First-principles data

compound; space group; system; functional; remark; substitution energy [eV]
YPtPdIn; F-43m; Zn substituting for Pt, 1 in 8; r²SCAN; -; 1.36
Sr3MnN3; Cmcm; Cd substituting for Mn, 1 in 4; SevenNet-l3i5 (machine-learned potential); -; 1.93
ordered Ta0.4Nb0.6Ru; P2/m; Hf incorporated on the Ta sublattice (Hf_Ta), sublattice concentration 1/6; HSE; doubtful: the cell isn't fully relaxed; -0.40
Li7AuN2; Cmmm; C incorporated on the N sublattice (C_N), sublattice concentration 1/12; r²SCAN; -; 3.71
Y3Ni2AuIn3; P31m; La substituting for Y, 1 in 9; optB88-vdW; doubtful: it includes the strain energy of another functional's geometry; 0.13
Hf8C3N4; C2/m; Ge incorporated on the C sublattice (Ge_C) (site 1 of 2), sublattice concentration 1/6; HSE; -; 4.39
ScTe; P6_3/mmc; Nb incorporated on the Sc sublattice (Nb_Sc), sublattice concentration 1/16; PET-MAD-S 1.6 (machine-learned potential); -; 2.49
Cs5AuAs2; R-3m; Zn incorporated on the Au sublattice (Zn_Au), sublattice concentration 1/4; HSE; doubtful: it includes the strain energy of another functional's geometry; 1.03
Pt3In2; P6_3/mmc; Co incorporated on the Pt sublattice (Co_Pt), sublattice concentration 1/24; optB88-vdW; doubtful: it includes the strain energy of another functional's geometry; 1.32
V3MnGa2C2; P3m1; Ni incorporated on the Mn sublattice (Ni_Mn), sublattice concentration 1/4; r²SCAN; -; 0.70
MgMnSn4; Fmmm; Cu incorporated on the Mn sublattice (Cu_Mn), sublattice concentration 1/4; GGA-PBEsol; -; 0.16
BiInMn2O6; R3; As incorporated on the Bi sublattice (As_Bi), sublattice concentration 1/4; r2SCAN-L; doubtful: it includes the strain energy of another functional's geometry; 1.48
Cd3Zn4Te7; P1; Bi incorporated on the Te sublattice (Bi_Te) (site 3 of 7), sublattice concentration 1/14; GGA-PBEsol; doubtful; 1.74
Ta2Nb4As3P3; C2; Sb incorporated on the P sublattice (Sb_P) (next to 3 Nb and 3 Ta), sublattice concentration 1/9; HSE; doubtful: it includes the strain energy of another functional's geometry; 2.57
SrZnBiF; P4/nmm; Si substituting for Bi, 1 in 8; SOGGA; -; 0.12
Sn5Te6; C2/m; I substituting for Te (site 1 of 2), 1 in 18; MACE-MPA-0 (machine-learned potential); -; -0.67
TiSn3S7Se; R3m; Cl incorporated on the S sublattice (Cl_S) (site 3 of 3), sublattice concentration 1/14; PET-OMAD-S (machine-learned potential); -; -0.89
ZnMoO4; P2/c; Ag substituting for Zn, 1 in 4; r²SCAN; -; 3.70
Zn3Al2Sn3N8; Pm; Pb incorporated on the Sn sublattice (Pb_Sn) (site 1 of 3), sublattice concentration 1/6; GGA-PBEsol; -; 1.84
Y2NO; R-3m; As substituting for N, 1 in 7; r2SCAN+D3(BJ)-ATM; -; 3.19
SnGe3Si; Cm; Ga substituting for Ge (site 4 of 6), 1 in 18; DFT-LDA; doubtful; 0.05
ordered Hg0.6Zn0.4Se; Cm; Bi incorporated on the Hg sublattice (Bi_Hg) (site 2 of 3), sublattice concentration 1/9; GGA-PBEsol; doubtful; 0.93
Ti2Ag; I4/mmm; As incorporated on the Ti sublattice (As_Ti), sublattice concentration 1/18; GGA-PBEsol; -; -1.07
La2Cu4ZnSi3; C222; Pb incorporated on the Si sublattice (Pb_Si) (4-fold site), sublattice concentration 1/9; r²SCAN; -; 0.63